DFT results

Within PBEsol+DMFT at 600 K, paramagnetic, LiTcO3 (R3c) (double counting: following, kelvin: 600) is found to have a DMFT mass renormalization of 1.8, a γ per formula unit (DMFT) of 13.3 mJ/(mol K²), a largest screened local moment along one axis from paramagnetic DMFT of 0.8 Bohr magnetons and a largest instantaneous local magnetic moment along one axis from DMFT of 1.92 Bohr magnetons.
Within PBEsol+DMFT at 600 K, paramagnetic, PbPd3O6 (Cmmm) is found to have a DMFT mass renormalization of 1.3, a γ per formula unit (DMFT) of 19.7 mJ/(mol K²), a largest instantaneous local magnetic moment along one axis from DMFT of 1.19 Bohr magnetons, a largest screened local moment along one axis from paramagnetic DMFT of 0.3 Bohr magnetons and a DMFT spectral gap in the paramagnetic state of 0.0 eV.
Within PBEsol+DMFT at 600 K, paramagnetic, BaNiN (Pnma) is found to have a DMFT mass renormalization of 1.5, a γ per formula unit (DMFT) of 7.3 mJ/(mol K²), a largest instantaneous local magnetic moment along one axis from DMFT of 1.03 Bohr magnetons, a largest screened local moment along one axis from paramagnetic DMFT of 0.2 Bohr magnetons and a DMFT spectral gap in the paramagnetic state of 0.0 eV.
Within PBEsol+DMFT at 600 K, paramagnetic, CaAcV₂O₆ (Pmn2₁) is found to have a DMFT mass renormalization of 2.6, a γ per formula unit (DMFT) of 30.1 mJ/(mol K²), a largest instantaneous local magnetic moment along one axis from DMFT of 1.78 Bohr magnetons, a largest screened local moment along one axis from paramagnetic DMFT of 1.0 Bohr magnetons and a DMFT spectral gap in the paramagnetic state of 0.0 eV.